First-principles data

Within DFT-r2SCAN, ZnO (P63mc) with Sb on 2.08% of the Zn sites (8.8×10²⁰ cm⁻³) (periodic array of neutral dopants, at the undoped r2SCAN lattice, site symmetry 3m, no spin-orbit coupling) (remark: the same calculation in HSE06 missed its lab check; another form is close in energy, and other methods may prefer it) is found to have a theoretical bandgap shift of the undoped host with the same number of added electrons and a uniform compensating background of -0.018 eV, an upward shift of the absorption onset energy (pristine host, same electron density, uniform neutralising background) of 1.162 eV, an optical effective mass of the undoped host with the same number of electrons added in a jellium background of 0.437 m_0 and an unscreened plasma energy ħω_p of the undoped host at the same electron density in jellium of 1.67 eV.
the OH overlayer on ZrSi2(021) (Si termination, c < a < b) (0.92 nm² surface supercell) was studied in rev-vdW-DF2 (remark: not checked against measurements; lies above a mixture of thinner and denser layers in rev-vdW-DF2), where its adsorbate formation energy averaged over the layer, 6.6 nm⁻², with chemical potentials set by H2O(g) and H2(g) equals -1.17 eV.
Within RPBE ΔSCF on r²SCAN+rVV10 geometries, a surface Al atom (bonded to 6 Ru and 2 Al, and to O of the adsorbate; 0.1 Å above the adsorbate-free surface's top heavy atom) beside intact adsorbed CF3COOH on bare RuAl(110) (coverage 1.00 per nm²) (remark: its lab check passed, but had no case like this; its calibration, in a metal, may not carry over) is found to have an Al 2p3/2 BE (vs. EF, one-point calibration to experiment) of 72.36 eV.
MoBr3 on Br/Mo(110) at an Br precoverage of 5.3 atoms/nm² (1.12 nm² surface supercell) was studied in rev-vdW-DF2 (remark: this method missed its lab check on clean surfaces), where its Ead (negative = bound) equals -4.16 eV.
YNiGa in Pnma (crystal structure from r2SCAN, cell edges b, a, c in order of increasing length) was studied in HSE06 + Boltzmann transport with a constant mean free path (remark: the same calculation in r2SCAN missed its lab check; a component's sign depends on the scattering that is assumed), where its ordinary RH (B ∥ a, B → 0, 295 K) equals -1.60 ×10⁻¹⁰ m³/C, its ordinary Hall coefficient for B ∥ b and ωcτ ≪ 1 at 295 K (RH < 0 for electrons) equals -6.72 ×10⁻¹⁰ m³/C, its low-field ordinary RH (295 K, H ∥ c) equals -0.468 ×10⁻¹⁰ m³/C and its low-field ordinary Hall constant at 295 K, averaged over field directions (positive if hole-like) equals -2.93 ×10⁻¹⁰ m³/C.
Within PBE0-D3(BJ)/SMD//B3LYP-D4 with no outer waters and a literature proton hydration energy, the aqueous half-reaction [CuI(H2O)4]⁺ + e⁻ ⇌ [CuI(H2O)3] + H2O (remark: the same calculation in ωB97M-V/SMD missed its lab check; the method's mean absolute error on like measurements is 0.38 V) is found to have a standard reduction potential on the SHE scale of 0.67 V.
Within DFT-HSE06, host In-O bond close to the interface of an amorphous Al2O3 film on amorphous InGaZnO4 (3.3 Å into the amorphous InGaZnO4 from interface 2, total charge 0, reaction: In-O + H2O → In-OH + H-O) (remark: one path at one site in one model; may include a change elsewhere in the stack; the products have a lower arrangement; not checked against measurements) is found to have an energy change from the isolated neutral site and gaseous H2O to the final state of 0.42 eV.
Within HSE06 on r²SCAN geometries, an O atom (bonded to 1 In, 1 Ga and 1 Zn; 2.67 Å from the defect) at an O vacancy (charge +2; the missing O was bonded to 1 Ga and 2 Zn; nearest metals Zn at 2.2 Å, Ga at 2.5 Å, Zn at 2.8 Å, Ga at 3.1 Å and Ga at 3.5 Å) in amorphous InGaZnO4 (a-InGaZnO4) (remark: such values missed their lab check; a learned potential made the glass) is found to have a ¹⁷O quadrupole coupling C_Q (eQV_zz/h) of 5.40 MHz.
cleavage of hydrogen from surface-bound COH, with CO and H both staying adsorbed, on tetragonal WSi2(112) terminated by silicon was studied in r²SCAN+rVV10//rev-vdW-DF2 (remark: the same calculation in rev-vdW-DF2 missed its lab check), where its Ea from the adsorbed reactant equals 0.88 eV.
the acid dissociation [In(C6H4O2)(H2O)4]⁺ ⇌ [In(C6H4O2)(OH)(H2O)3] + H⁺ in water (ligand, in any protonation state: catecholate) was studied in PBE0-D3(BJ)/SMD//B3LYP-D4 with no outer waters and a literature proton hydration energy (remark: the same calculation in ωB97M-V/SMD missed its lab check; the method's mean absolute error on like measurements is 4.1 log units), where its pKa (25 °C) equals 4.5.
antipolar orthorhombic (Pbca) HfO2 with La on 6.25% of the cation sites and compensating vacancies on 1.56% of the O sites, with the dopants filling adjacent cation planes in turn, normal to the polar phase's c axis (Hf30La2O63 supercell, cell shape and volume relaxed to zero stress) was studied in DFT-PBEsol (remark: not checked against measurements), where its energy above the polar orthorhombic phase (Pca2_1) equals -14.2 meV per formula unit.
K in an interstitial position (K_{i}) in α-quartz silica (ground-state configuration in each charge state) was studied in DD-r²SCAN (remark: a doubtful state; depends on the cell's size; not checked against measurements), where its relaxation volume (charge state -1, electron reservoir at the VBM) equals 59.9 Å³, its charge-state -1 relaxation volume, Fermi level pinned to the conduction band edge equals 39.2 Å³, its ∂E^f/∂ε_biax, (001) plane, tensile ε > 0, q = -1, EF = VBM equals -288 meV/%, its dE_f/dε for uniaxial stress ∥ [100] (ε > 0 in tension, q = -1, EF = E_VBM, min. over orientations) equals -185 meV/% and its upper limit over orientations of the formation energy vs. tensile strain slope, uniaxial stress along [100], charge -1, Fermi energy at the valence band edge equals -66 meV/%.
Within r²SCAN with HSE06 band edges, S on F's site in rhombohedral YOF in R-3m (in the growth that favours it most, with chemical potentials relative to the elements of -0.01 eV for S and -3.85 eV for F) (remark: an unsure finite-size correction; not checked against measurements) is found to have a formation energy in the +5 charge state with the Fermi level at the valence band maximum of -6.46 eV, a formation energy in the +4 charge state with the Fermi level at the valence band maximum of -3.80 eV and a formation energy in the +3 charge state with the Fermi level at the valence band maximum of -2.47 eV.
Ag_6 supported on non-terminated Si(100) with a p(2×2) buckled-dimer structure (without surface reaction) was studied in rev-vdW-DF2 (remark: the same calculation in r2SCAN+rVV10 missed its lab check), where its energy of the heaped or upright form less the flat-lying form equals 0.70 eV.
antipolar orthorhombic (Pbca) ZrO2 with Yb on 12.5% of the cation sites and compensating vacancies on 3.12% of the O sites (stress-free, one quasi-random Zr28Yb4O62 cell) was studied in DFT (LDA) (remark: not checked against measurements), where its energy above the polar orthorhombic phase (Pca2_1) equals -9.6 meV per formula unit.
Within CCSD(T)//ωB97X-D3(BJ), the gas-phase ligand exchange SiCl4 + AlH3 → SiHCl3 + AlH2Cl (remark: not checked against measurements) is found to have an enthalpy change at 298 K from the separated reactants to the singlet activated complex of step 1 of 2 of 9.4 kJ/mol.
Within rev-vdW-DF2//r²SCAN+rVV10, the reaction Mo(CO)6 → Mo(CO)5* + CO at a full inhibitor layer of pivalic acid (bound by tBuCOOH + NH2* → C5H9O2* + NH3; 3.4 per nm²), less one molecule per cell, on NH2/NH-terminated amorphous Si3N4 (4.3 NH2/nm², 4.3 NH/nm²) (1.16 nm² surface unit cell) (remark: not checked against measurements; its edge-sharing tetrahedra may be unusually reactive; one patch of a glass that a learned potential made; the slab has a lower form) is found to have a transition-state energy referenced to the reactants at infinite separation of 1.37 eV, an activation barrier from the adsorbed state of 1.88 eV, a shift of the transition-state energy by the inhibitor, inhibited less uninhibited surface, each at its best site of 0.71 eV, a ΔE_rxn (separated reactants → adsorbed products) of 0.71 eV and a net reaction energy with reactants and products at infinite separation of 0.71 eV.
Within rev-vdW-DF2, an ordered monolayer of the amine C12H27N (R-NH2 → RNH2*, R = dodecyl) on bare (-111)-oriented monoclinic ZrO2 surface (remark: not checked against measurements; a small difference, which magnifies errors) is found to have a differential reaction energy per molecule from 2.25 to 4.51 molecules/nm² (negative = favorable) of -1.5 eV.
Within DFT-PBEsol, cleavage through a sheet of Cd on Co sites in the (0001) plane of Co in P63/mmc (4.78 Cd per nm² or 1 per 4 primitive cells of the plane, neutral cell, cut between atomic planes 1.98 Å apart) is found to have a largest magnetic moment on any atom after rigid separation by 0.25 Å of 1.68 Bohr magnetons, a largest magnetic moment on any atom after rigid separation by 0.45 Å of 1.71 Bohr magnetons, a largest magnetic moment on any atom after rigid separation by 0.53 Å of 1.72 Bohr magnetons, a largest magnetic moment on any atom after rigid separation by 0.65 Å of 1.74 Bohr magnetons, a largest magnetic moment on any atom after rigid separation by 0.9 Å of 1.76 Bohr magnetons and a largest magnetic moment on any atom after rigid separation by 1.4 Å of 1.77 Bohr magnetons.
Within HSE06-D3(BJ)//r²SCAN+rVV10, the reaction Mg(NMe2)* + Cl* → Mg vacancy + MgCl(NMe2)(g) at a top Mg atom (originally bonded to 5 Cl) on MgCl2 (10-14) (surface unit cell of 1.56 nm²) (remark: not checked against measurements) is found to have a desorption energy (E_des) of the etch product of 3.96 eV.
Within rev-vdW-DF2, the reaction AlH2(Cp)* → AlH(Cp)* + H* on Al-terminated Al3Ti(110) is found to have an aluminum-hydrogen distance in the activated complex (bond being broken) of 3.08 Å, an abs(ν_imag) at the TS, rigid slab of 472 cm^-1, a net Bader charge on the adsorbate in the activated complex of -1.45 e and a zero-point vibrational energy correction to the forward reaction barrier of -0.08 eV.
a slab model of the orthorhombic Pca21 HfO2 (111) surface (free-standing, 5 cation layers) (polarization along c, 2 F⁻ adsorbed on the positive surface and 2 O replaced by F on the negative surface per 45 Å² cell) was studied in r²SCAN+rVV10 (remark: not checked against measurements; the k-mesh can miss a band edge), where its electron affinity E_vac − EC (bulk EC, surface with positive bound polarization charge) equals 1.55 eV and its depth of the bulk conduction band minimum below the vacuum level of the negative polar face equals 1.50 eV.
N adatom on fcc Rh(100), one per surface cell (simulation cell covering 116 Å² of surface) was studied in PBEsol + Boltzmann transport (remark: the same calculation in r2SCAN missed its lab check), where its non-specularity 1 − p of electron scattering (0 if specular) equals 0.544, its surface-scattering contribution to the resistivity–thickness product per surface, thick-film limit equals 3.64 μΩ cm nm, its defect cross-section for diffuse scattering equals 18.9 Å² and its Δ(ρd) at 1 defect/nm², relative to the clean surface equals 1.26 μΩ cm nm.
Within RPBE on r²SCAN+rVV10 geometries, Ni single atom + V_Se(top) + V_Se(bottom), nearest pair, in free-standing 1T-HfSe2 monolayer (remark: not checked against measurements; the empty opening is metastable) is found to have a ΔE‡ for passage through the sheet, relative to the landing site of 1.08 eV.